{"compound": "Ni₃Zr₂", "space_group": "Cmce, no. 64", "method": "DFT (r2SCAN)", "ρ [g/cm³]": 7.843, "mean nearest-neighbor separation [angstrom]": 2.457, "lattice parameter a [angstrom]": 4.943, "b [angstrom]": 8.545, "lattice parameter c [angstrom]": 7.188, "⟨d⟩ from the Zr site to its 15 NNs [angstrom]": 2.975, "experiment": "Ni3Zr2 (amorphous): density = 7.81 g/cm³"}
{"compound": "V₂CoS₆", "space_group": "C2/m, no. 12", "method": "r2SCAN+D3(BJ)", "ρ [g/cm³]": 3.816, "mean nearest-neighbor separation [angstrom]": 2.279, "lattice parameter a [angstrom]": 14.66, "b [angstrom]": 3.205, "lattice parameter c [angstrom]": 6.970, "interaxial angle β in the conventional cell [deg]": 110.3}
{"compound": "BAl₄As₄Sb", "space_group": "I4̄m2, no. 119", "method": "DFT (r2SCAN)", "ρ [g/cm³]": 4.043, "mean nearest-neighbor separation [angstrom]": 2.404, "lattice parameter a [angstrom]": 3.942, "lattice parameter c [angstrom]": 28.55, "⟨d⟩ from the B site to its 4 NNs [angstrom]": 2.267}
{"compound": "Zn₃CdS₄", "space_group": "I4̄2m, no. 121", "method": "DFT-PBEsol", "ρ [g/cm³]": 4.423, "mean nearest-neighbor separation [angstrom]": 2.346, "lattice parameter a [angstrom]": 5.480, "lattice parameter c [angstrom]": 10.92, "⟨d⟩ from the S site to its 4 NNs [angstrom]": 2.373}